DFT results

rVV10 run on C20H12N4NiS8 in No. 2, at 1 GPa finished: longest distance from C to its first shell of neighbours = 1.502 Å, change in volume = -5.614 %
r2SCAN+D3(BJ) run on CH3Cl3Sn in No. 62, at 4 GPa finished: longest distance from C to its first shell of neighbours = 1.082 Å, change in volume = -20.55 %
HSE06+D3 run on CS2 in Pbcn, at 1.5 GPa finished: longest distance from C to its first shell of neighbours = 1.539 Å, change in volume = -20.41 %
r2SCAN+D3(BJ) run on C2H2Cl4 in No. 14, at 0.5 GPa finished: longest distance from C to its first shell of neighbours = 1.088 Å, change in volume = -4.405 %
r2SCAN+D3(BJ) run on C20H10N2 in No. 2 finished: longest distance from C to its first shell of neighbours = 1.444 Å
r²SCAN run on W2Mo2CrC5 in No. 38, (001) plane strained biaxially by -4.5% finished: longest distance from C to its first shell of neighbours = 2.175 Å, strain normal to the (001) plane = 2.913 %
r2SCAN+D3(BJ) run on C4H10F4GeS2 in No. 14, at 6 GPa finished: longest distance from C to its first shell of neighbours = 1.087 Å, change in volume = -16.59 %
HSE06+D3 run on C16H2Br2F10N4 in No. 2 finished: longest distance from C to its first shell of neighbours = 1.550 Å
r²SCAN run on CuC2N3 in No. 62, at 4 GPa finished: longest distance from C to its first shell of neighbours = 1.282 Å, change in volume = -15.85 %
r2SCAN+D3(BJ) run on C18H12N4 in No. 2, at 2 GPa finished: longest distance from C to its first shell of neighbours = 1.436 Å, change in volume = -11.60 %
r2SCAN+D3(BJ) run on C10H4Cl4N2O2 in No. 15, at 4.5 GPa finished: longest distance from C to its first shell of neighbours = 1.459 Å, change in volume = -17.43 %
r²SCAN run on Ti2V2C3 in No. 12, (001) plane strained biaxially by -1.5% finished: longest distance from C to its first shell of neighbours = 2.154 Å, strain normal to the (001) plane = 0.819 %
r2SCAN+D3(BJ) run on C12H4Cl4S4 in No. 14, at 2 GPa finished: longest distance from C to its first shell of neighbours = 1.413 Å, change in volume = -10.27 %
HSE06+D3 run on C2F4 in P21/c, at 6 GPa finished: longest distance from C to its first shell of neighbours = 1.313 Å, change in volume = -22.33 %
r2SCAN+D3(BJ) run on C18H10Cl2N2O4 in P21/c, at 3 GPa finished: longest distance from C to its first shell of neighbours = 1.524 Å, change in volume = -11.22 %
r²SCAN run on Si5GeC4 in Imm2, -2% uniaxial strain along [100] finished: longest distance from C to its first shell of neighbours = 1.954 Å, mean transverse strain = 0.427 %
HSE06+D3 run on C11H24Cl6Ga2Te2 in No. 2, at 1 GPa finished: longest distance from C to its first shell of neighbours = 1.517 Å, change in volume = -9.214 %
r2SCAN+D3(BJ) run on C16H6F4N2O2 in No. 14, at 6 GPa finished: longest distance from C to its first shell of neighbours = 1.474 Å, change in volume = -16.99 %
r²SCAN run on Hf2CN in No. 12, at 3 GPa finished: longest distance from C to its first shell of neighbours = 2.288 Å, change in volume = -1.080 %
r2SCAN+D3(BJ) run on C8H8OS2 in P-1, +0.5% biaxial strain in the (001) plane finished: longest distance from C to its first shell of neighbours = 1.503 Å, strain normal to the (001) plane = -0.195 %
HSE06+D3 run on C8H12S4 in No. 2, at 4.5 GPa finished: longest distance from C to its first shell of neighbours = 1.605 Å, change in volume = -21.47 %
HSE06+D3 run on C20H20S2 in No. 2, at 2 GPa finished: longest distance from C to its first shell of neighbours = 1.496 Å, change in volume = -12.18 %
PBEsol run on Y2FeC2 in No. 12, (001) plane strained biaxially by +3% finished: longest distance from C to its first shell of neighbours = 1.870 Å, strain normal to the (001) plane = -1.790 %
r²SCAN run on Si7C in No. 6, at 10 GPa finished: longest distance from C to its first shell of neighbours = 2.018 Å, change in volume = -7.593 %